Computed values

Chevrel-phase ErMo6Se8; r2SCAN; atomic volume: 20.4 Å3/atom
cesium neptunium oxide (Cs5NpO5) (C2/m); r²SCAN+rVV10; atomic volume: 30.1 Å3/atom